Simulation summary

formula  symmetry  case  theory  strain energy [meV per atom]  mean in-plane stress σ$_∥$ (positive = tensile) [GPa]
LaYAl$_2$O$_6$  R32  under biaxial strain of -1.5% in the (0001) plane, other dimensions fixed  SevenNet-0 (machine-learned potential)  7.116  -7.231